[WC] fluorite-type CoSi2 (Fm-3m): DOS within ~0.2 eV of E_F = 0.354 states/eV per atom, average band velocity magnitude at E_F = 7.343 10⁵ m/s
[revPBE] rock-salt NaCl(1 1 0) (Fm-3m), d_slab = 11.9 Å: electron affinity = 1.65 eV; vs measured: NaCl (Fm-3m): electron affinity = 0.5 eV (single crystal, from Ag vacuum threshold minus Ag contact barrier, internal photoemission threshold)
[DFT (PBE)] GeSi3 (P2/m): a-axis lattice constant = 6.445 Å, unit-cell edge length b = 3.906 Å, c-axis length = 6.753 Å, D_calc = 3.065 g/cm3, average nearest-neighbour interatomic distance = 2.378 Å, lattice angle β of the conventional cell = 90.02 °
[r2SCAN meta-GGA] W3MoS8 (R3m), nanosheet, 2L (remark: doubtful): VBM depth below vacuum = 5.50 eV
[DFT (PBEsol)] In2CdSe4(1 0 1) (I-42m), d_slab = 15.5 Å: electron affinity = 4.87 eV
[PBEsol+D3(BJ)] Al5GaP3As3 (P3m1): computed largest E_g near the Fermi energy = 1.126 eV, computed occupied-unoccupied gap = 1.126 eV
[revPBE] Pt2Mo-type VNi2 (Immm), (010) surface, 8.8 Å film (remark: doubtful: it includes the strain energy of another functional's geometry): E_surf = 2.67 J/m2
[LAK] beta-Si3N4(0001), d_slab = 4.4 Å: VBM depth below vacuum = 6.01 eV
[PW91] SnO2 (P3121): computed band gap = 1.84 eV; vs measured: SnO2 (P42/mnm): band gap = 3.6 eV (bulk)
[DFT (PBEsol)] VBGe2 (P3m1): lowest optical phonon frequency at Γ (imaginary shown as negative) = 144.6 1/cm
[DFT (PBEsol)] L12 Pd3Fe (Pm-3m), neutral Pd-on-Fe antisite, 32-atom cell: DOS within ~0.4 eV of E_F = 0.970 states/eV per atom, near-E_F spin polarization = -39.55 %, net spin magnetic moment per cell = 30.49 Bohr magnetons, largest atomic spin magnetic moment = 3.334 Bohr magnetons
[DFT (PBEsol)] Si3H, sheet, with F for the outermost H: VBM depth below vacuum = 6.58 eV
[r2SCAN+D3(BJ)] Bi2Te3 (R-3m) (remark: doubtful: it includes the strain energy of another functional's geometry): ΔH_f = -0.26 eV/atom; vs measured: formation enthalpy = -77.4 kJ/mol, or -0.16 eV/atom (298 K)
[rSCAN] scheelite-type BaWO4 (I41/a), (001) surface, 9.7 Å film: VBM depth below vacuum = 7.33 eV
[PBE+D3(BJ)] Ga6As5Sb (R3), Ge substituting for Ga (site 3 of 4), 1 in 12: computed occupied-unoccupied gap = 0.000 eV
[DFT (PBE)] Ta2Si(1 0 1) (I4/mcm), d_slab = 5.9 Å: DOS within ~0.2 eV of E_F = 0.900 states/eV per atom
[DFT (PBEsol)] AlGa7N8 (P3m1): V/N = 11.2 Å³/atom
[r2SCAN+SOC] Pb2Pd (I4/mcm): DOS within ~0.2 eV of E_F = 0.510 states/eV per atom
[r2SCAN meta-GGA] Nb5C2N3 (P-6m2): ΔH_f = -0.92 eV/atom
[rev-vdW-DF2] NbWS3Se (P1), Br substituting for Se (next to 2 Nb and 1 W), 1 in 4 (remark: doubtful: it includes the strain energy of another functional's geometry): substitutional energy = -0.58 eV
[PBE0] Sc4O3S3 (R32), neutral O vacancy, periodic cell with 30 atoms (remark: doubtful): computed largest E_g near the Fermi energy = 1.682 eV
[MS2] rutile GeO2(0 0 1) (P42/mnm), d_slab = 5.8 Å: VBM depth below vacuum = 8.31 eV
[HSEsol] GaIn2SbAs2 (P3m1), substitutional Al impurity at the Ga site, 1 out of 4: computed occupied-unoccupied gap = 0.192 eV
[DFT (PBE)] Ge5C (P-1), neutral Ge vacancy (site 2 of 5), periodic cell with 24 atoms: maximum displacement of a host atom from its unrelaxed position = 0.258 Å
[r2SCAN meta-GGA] Al2Sc3N5(1 0 0) (C2/m), d_slab = 6.9 Å: electron affinity = 2.77 eV
[revPBE] Mg3Sc, (111) film, about 8 Å thick: work function Φ = 3.61 eV
[DFT (PBEsol)] ScYP2O8 (I-4m2): V/N = 11.2 Å³/atom
[DFT-LDA] ScInAlN3 (Cc), Sn substituting for Al, 1 in 6: computed largest E_g near the Fermi energy = 2.005 eV, computed occupied-unoccupied gap = 0.000 eV
[CHGNet 0.3.0 (machine-learned potential)] tetragonal CsHF2(1 0 0), d_slab = 15.3 Å: E_surf = 0.14 J/m2
[HSE06 hybrid DFT] ZnHgCdSe3(11-20) (P3m1), d_slab = 10.5 Å: electron affinity = 4.22 eV
[DFT (PBEsol)] Nb3Mo3N4 (P4mm), C substituting for N (site 1 of 4), 25% C: a-axis lattice constant = 3.039 Å, c-axis length = 12.47 Å, avg. dopant–NN distance (6 neighbors) = 2.166 Å, change in cell volume per atom = 1.140 %
[HSE06 hybrid DFT] orthorhombic tridymite (SiO2) (C2221), Ga substituting for Si, 1 in 12: computed largest E_g near the Fermi energy = 6.477 eV, computed occupied-unoccupied gap = 0.310 eV, net spin magnetic moment per cell = 1 Bohr magnetons, largest atomic spin magnetic moment = 0.253 Bohr magnetons; vs measured: undoped SiO2 (phase not stated): band gap = 9.1 eV (298 K)